{"compound": "rhombohedral YCr2MoO6", "space_group": "R3", "method": "r2SCAN+U", "bulk modulus [GPa]": 185}
{"compound": "tetragonal Zr4AlSi", "space_group": "P4/mcc", "method": "DFT-r2SCAN", "bulk modulus [GPa]": 116}
{"compound": "Y5Mg4Ru4", "space_group": "I4/m", "method": "DFT-r2SCAN", "bulk modulus [GPa]": 80}
{"compound": "triclinic ZnIn2Se3S", "space_group": "P1", "method": "r2SCAN+rVV10", "bulk modulus [GPa]": 39}
{"compound": "NaCl-type GdAs", "method": "r2SCAN+rVV10", "bulk modulus [GPa]": 80}
{"compound": "Cu3Zn(OH)6Cl2", "space_group": "P-3m1", "method": "r2SCAN+rVV10", "bulk modulus [GPa]": 53}
{"compound": "12R-PbI2", "expt.": "PbI2 (CdI2 type, P-3m1): bulk modulus = 15.44 GPa (298 K, adiabatic, Hill average from single-crystal constants, Brillouin scattering)", "method": "r2SCAN+rVV10", "bulk modulus [GPa]": 14}
{"compound": "LaNi2Al9", "space_group": "I41/amd", "method": "DFT-r2SCAN", "bulk modulus [GPa]": 103}
{"compound": "monoclinic C4H2Ag2O4", "space_group": "P2_1/c", "method": "r2SCAN+rVV10", "bulk modulus [GPa]": 38}
{"compound": "tetragonal VCr2Mn3", "space_group": "P4/mmm", "method": "DFT-r2SCAN", "bulk modulus [GPa]": 92}
{"compound": "tetragonal Ba2Cr3As2O2", "space_group": "I4/mmm", "method": "DFT-r2SCAN", "bulk modulus [GPa]": 73}
{"compound": "Mo2Fe3Ge", "space_group": "R-3m", "method": "DFT-r2SCAN", "bulk modulus [GPa]": 206}
{"compound": "Ba3SnS4", "space_group": "Pmm2", "method": "r2SCAN+rVV10", "bulk modulus [GPa]": 38}
{"compound": "cubic NbMn4Al", "space_group": "F-43m", "method": "DFT-r2SCAN", "bulk modulus [GPa]": 115}
{"compound": "monoclinic Y2Cu2O5", "space_group": "C2/m", "method": "DFT-r2SCAN", "bulk modulus [GPa]": 145}
{"compound": "rhombohedral Rb3(B12H12)I", "space_group": "R-3m", "method": "DFT-r2SCAN", "bulk modulus [GPa]": 15}